clean, distorted cubic TaN(100) surface, surface Ta atom (bonded to 5 N, and to Cl of the adsorbate; 0.7 Å below the adsorbate-free surface's top heavy atom) beside reacted MoOCl4 (split into Cl4Mo (on N and Ta) and O (on Ta)), adsorbate coverage of 0.65 per nm² by PBEsol ΔSCF on r²SCAN+rVV10 geometries (remark: its lab check passed, but had no case like this; the thin slab distorts; the surface is metastable, as it has a lower form; the slab is probably too thin, so it may be 0.4 eV off; other products may be lower) -> ΔEB(Ta 4f7/2) relative to the substrate line -0.06 eV